Computed values

We ran DFT (PBEsol) on the tetragonal Mo2Ti2CN(100) surface [I-4m2] (8.4 Å film) and found that its γ_surf is 2.18 J/m^2.

When the trigonal MoVAs2(10-10) surface [P-3m1] (11.4 Å film) is calculated with DFT-LDA (remark: doubtful: it includes the strain energy of another functional's geometry), the γ_surf is 1.67 J/m^2.

When the antifluorite lithium sulfide(110) surface (4.0 Å film) is calculated with RPBE (remark: doubtful: it includes the strain energy of another functional's geometry), the γ_surf is 0.51 J/m^2.

When the delafossite copper indium oxide(10-10) surface (4.8 Å film) is calculated with SevenNet-l3i5 (machine-learned potential), the γ_surf is 1.18 J/m^2.

We ran DFT (PBEsol) on the vacancy-ordered double perovskite rubidium hexachloropalladate(111) surface (22.8 Å film) and found that its γ_surf is 0.08 J/m^2.

We ran rigid-ion Morse (force field) on the monoclinic ordered Sn0.5Ge0.5O2(001) surface [P21/c] (9.8 Å film) and found that its γ_surf is 2.06 J/m^2.

When the wurtzite magnesium telluride(10-10) surface (16.0 Å film) is calculated with PET-OMAD-S+D3(BJ) (machine-learned potential), the γ_surf is 0.50 J/m^2.

We ran PBE+D3(BJ) on the rhombohedral GaTlZnO4(11-20) surface [R3m] (6.8 Å film) (remark: doubtful: it includes the strain energy of another functional's geometry) and found that its γ_surf is 1.02 J/m^2.

When the (010) surface of orthorhombic BaCl2 [Pnma] (9.4 Å film) is calculated with DFT (PBEsol), the γ_surf is 0.29 J/m^2.

We ran DFT (PBE) on the tetragonal NiCoIrSi6(100) surface [I4mm] (3.9 Å film) and found that its γ_surf is 1.36 J/m^2.

We ran DFT (PBEsol) on the monoclinic In2Cu3ScO6(010) surface [C2/m] (14.8 Å film) and found that its γ_surf is 0.96 J/m^2.

When a (10-10)-oriented surface of hexagonal TiS (titanium monosulfide) [P63/mmc] (8.5 Å film) is calculated with DFT (PBE), the γ_surf is 1.08 J/m^2.

We ran WC on a (100)-oriented surface of orthorhombic FeB2 (iron diboride) [Pnma] (11.9 Å film) (remark: doubtful: it includes the strain energy of another functional's geometry) and found that its γ_surf is 3.30 J/m^2.

We ran DFT (PBEsol) on the (100) surface of Sc4InN5 [C2/m] (9.2 Å film) and found that its γ_surf is 3.31 J/m^2.

When a (010)-oriented surface of orthorhombic GaNbO4 (gallium niobate) [Cmmm] (13.4 Å film) is calculated with RPBE (remark: doubtful: it includes the strain energy of another functional's geometry), the γ_surf is 0.00 J/m^2.

When the (10-10) surface of wurtzite GaN [P63mc] (11.0 Å film) is calculated with SevenNet-l3i5 (machine-learned potential), the γ_surf is 1.53 J/m^2.